Computed values

r2SCAN run on W [Im-3m], Ga migration by the vacancy mechanism, path: the lowest for long-range travel, on W's site, paired with a vacancy of W (remark: the same calculation in PBEsol missed its lab check) finished: ΔP_min, lowest principal value of the transition-state elastic dipole tensor less the orientational average of the ground-state one (P > 0 for expansion) = -5.1 eV, intermediate principal component of the activation elastic dipole, saddle point minus orientation-averaged ground state (positive if it expands the crystal) = 3.3 eV, largest eigenvalue of ΔPij = Pij(saddle) − ⟨Pij(ground state)⟩ averaged over orientations (positive for lattice expansion) = 3.8 eV
PBEsol run on zinc-blende aluminum arsenide, diffusion of the Ti_Al-V_Al complex, path: the lowest for long-range travel, charge -2 (remark: not checked against measurements) finished: ΔP_min, lowest principal value of the transition-state elastic dipole tensor less the orientational average of the ground-state one (P > 0 for expansion) = -5.6 eV, intermediate principal component of the activation elastic dipole, saddle point minus orientation-averaged ground state (positive if it expands the crystal) = -2.3 eV, largest eigenvalue of ΔPij = Pij(saddle) − ⟨Pij(ground state)⟩ averaged over orientations (positive for lattice expansion) = 2.7 eV
HSE06 run on zinc-blende indium phosphide, interstitial Sn (Snᵢ) diffusion, path: the lowest for long-range travel, charge 0 (remark: a rival form or path lies close; the same calculation in r2SCAN missed its lab check) finished: ΔP_min, lowest principal value of the transition-state elastic dipole tensor less the orientational average of the ground-state one (P > 0 for expansion) = -2.0 eV, intermediate principal component of the activation elastic dipole, saddle point minus orientation-averaged ground state (positive if it expands the crystal) = -1.0 eV, largest eigenvalue of ΔPij = Pij(saddle) − ⟨Pij(ground state)⟩ averaged over orientations (positive for lattice expansion) = 2.8 eV
r2SCAN run on WC-type tantalum nitride, diffusion of the Mo_Ta-V_Ta complex, path: the lowest for long-range travel within one plane (remark: a rival form or path lies close; not checked against measurements) finished: ΔP_min, lowest principal value of the transition-state elastic dipole tensor less the orientational average of the ground-state one (P > 0 for expansion) = 4.5 eV, intermediate principal component of the activation elastic dipole, saddle point minus orientation-averaged ground state (positive if it expands the crystal) = 11.2 eV, largest eigenvalue of ΔPij = Pij(saddle) − ⟨Pij(ground state)⟩ averaged over orientations (positive for lattice expansion) = 17.7 eV
r2SCAN run on α-alumina [#167], interstitial Co (Coᵢ) diffusion, path: the lowest for long-range travel along one line, charge +3 (remark: a change of spin could lower the barrier; the supercell may bias an open shell's anisotropy; a doubtful electronic state; not checked against measurements) finished: ΔP_min, lowest principal value of the transition-state elastic dipole tensor less the orientational average of the ground-state one (P > 0 for expansion) = 7.0 eV, intermediate principal component of the activation elastic dipole, saddle point minus orientation-averaged ground state (positive if it expands the crystal) = 9.5 eV, largest eigenvalue of ΔPij = Pij(saddle) − ⟨Pij(ground state)⟩ averaged over orientations (positive for lattice expansion) = 10.9 eV
r2SCAN run on calcium fluoride (CaF₂) [#225], interstitial K (Kᵢ) diffusion, path: the lowest for long-range travel, charge +1 (remark: not checked against measurements) finished: ΔP_min, lowest principal value of the transition-state elastic dipole tensor less the orientational average of the ground-state one (P > 0 for expansion) = -2.5 eV, intermediate principal component of the activation elastic dipole, saddle point minus orientation-averaged ground state (positive if it expands the crystal) = 4.9 eV, largest eigenvalue of ΔPij = Pij(saddle) − ⟨Pij(ground state)⟩ averaged over orientations (positive for lattice expansion) = 9.6 eV
r2SCAN run on cubic yttrium oxide, diffusion of the F_O-V_O complex, path: the lowest for long-range travel, charge +3 (remark: the pair may not be bound; a rival form or path lies close; not checked against measurements) finished: ΔP_min, lowest principal value of the transition-state elastic dipole tensor less the orientational average of the ground-state one (P > 0 for expansion) = -2.0 eV, intermediate principal component of the activation elastic dipole, saddle point minus orientation-averaged ground state (positive if it expands the crystal) = 3.5 eV, largest eigenvalue of ΔPij = Pij(saddle) − ⟨Pij(ground state)⟩ averaged over orientations (positive for lattice expansion) = 6.7 eV
HSE06 run on rhombohedral lanthanum aluminate, interstitial Ga (Gaᵢ) diffusion, path: the lowest for long-range travel, charge +1 (remark: rough, as the host's stress is far from linear; a rival form or path lies close; not checked against measurements) finished: ΔP_min, lowest principal value of the transition-state elastic dipole tensor less the orientational average of the ground-state one (P > 0 for expansion) = -3.5 eV, intermediate principal component of the activation elastic dipole, saddle point minus orientation-averaged ground state (positive if it expands the crystal) = -0.7 eV, largest eigenvalue of ΔPij = Pij(saddle) − ⟨Pij(ground state)⟩ averaged over orientations (positive for lattice expansion) = 22.3 eV
PBEsol run on zinc-blende ZnS [#216], interstitial Pd (Pdᵢ) diffusion, path: the lowest for long-range travel, charge 0 (remark: not checked against measurements) finished: ΔP_min, lowest principal value of the transition-state elastic dipole tensor less the orientational average of the ground-state one (P > 0 for expansion) = 0.6 eV, intermediate principal component of the activation elastic dipole, saddle point minus orientation-averaged ground state (positive if it expands the crystal) = 2.4 eV, largest eigenvalue of ΔPij = Pij(saddle) − ⟨Pij(ground state)⟩ averaged over orientations (positive for lattice expansion) = 3.6 eV
HSE06 run on sinoite (disilicon dinitride oxide), interstitial Zn (Znᵢ) diffusion, path: the lowest for long-range travel along one line, charge +2 (remark: not checked against measurements) finished: ΔP_min, lowest principal value of the transition-state elastic dipole tensor less the orientational average of the ground-state one (P > 0 for expansion) = 3.9 eV, intermediate principal component of the activation elastic dipole, saddle point minus orientation-averaged ground state (positive if it expands the crystal) = 9.0 eV, largest eigenvalue of ΔPij = Pij(saddle) − ⟨Pij(ground state)⟩ averaged over orientations (positive for lattice expansion) = 15.2 eV
r2SCAN run on B1 tantalum carbide, interstitial F (Fᵢ) diffusion, path: the lowest for long-range travel (remark: not checked against measurements) finished: ΔP_min, lowest principal value of the transition-state elastic dipole tensor less the orientational average of the ground-state one (P > 0 for expansion) = 1.5 eV, intermediate principal component of the activation elastic dipole, saddle point minus orientation-averaged ground state (positive if it expands the crystal) = 1.5 eV, largest eigenvalue of ΔPij = Pij(saddle) − ⟨Pij(ground state)⟩ averaged over orientations (positive for lattice expansion) = 2.7 eV
PBEsol run on α-quartz GeO2 [P3121], Mo migration by the interstitial mechanism, path: the lowest for long-range travel along one line, charge +2 (remark: a rival form or path lies close; the supercell may bias an open shell's anisotropy; not checked against measurements) finished: ΔP_min, lowest principal value of the transition-state elastic dipole tensor less the orientational average of the ground-state one (P > 0 for expansion) = -6.8 eV, intermediate principal component of the activation elastic dipole, saddle point minus orientation-averaged ground state (positive if it expands the crystal) = -0.7 eV, largest eigenvalue of ΔPij = Pij(saddle) − ⟨Pij(ground state)⟩ averaged over orientations (positive for lattice expansion) = 4.1 eV
r2SCAN run on wurtzite BeO [P63mc], F migration by the interstitial mechanism, path: the lowest for long-range travel, charge +1 (remark: a rival form or path lies close; not checked against measurements) finished: ΔP_min, lowest principal value of the transition-state elastic dipole tensor less the orientational average of the ground-state one (P > 0 for expansion) = -9.4 eV, intermediate principal component of the activation elastic dipole, saddle point minus orientation-averaged ground state (positive if it expands the crystal) = 1.5 eV, largest eigenvalue of ΔPij = Pij(saddle) − ⟨Pij(ground state)⟩ averaged over orientations (positive for lattice expansion) = 6.3 eV
HSE06 run on periclase (magnesium oxide), interstitial He (Heᵢ) diffusion, path: the lowest for long-range travel, charge 0 (remark: not checked against measurements) finished: ΔP_min, lowest principal value of the transition-state elastic dipole tensor less the orientational average of the ground-state one (P > 0 for expansion) = -5.7 eV, intermediate principal component of the activation elastic dipole, saddle point minus orientation-averaged ground state (positive if it expands the crystal) = 4.2 eV, largest eigenvalue of ΔPij = Pij(saddle) − ⟨Pij(ground state)⟩ averaged over orientations (positive for lattice expansion) = 11.8 eV
PBEsol run on wurtzite zinc oxide, diffusion of the Be_Zn-V_Zn complex, path: the lowest for long-range travel, charge -2 (remark: a rival form or path lies close; not checked against measurements) finished: ΔP_min, lowest principal value of the transition-state elastic dipole tensor less the orientational average of the ground-state one (P > 0 for expansion) = 5.0 eV, intermediate principal component of the activation elastic dipole, saddle point minus orientation-averaged ground state (positive if it expands the crystal) = 6.1 eV, largest eigenvalue of ΔPij = Pij(saddle) − ⟨Pij(ground state)⟩ averaged over orientations (positive for lattice expansion) = 8.0 eV